Calculated properties

- CdGeS2 [Pm]: MACE-MPA-0 (machine-learned potential) energy of mixing from GeS and CdS in the R3m structure -6.859 meV/atom
- CdGe3S4 [R3m]: PBEsol (remark: doubtful: the cell and its end members may not have kept one structure) energy of mixing from GeS and CdS in the R3m structure -3.736 meV/atom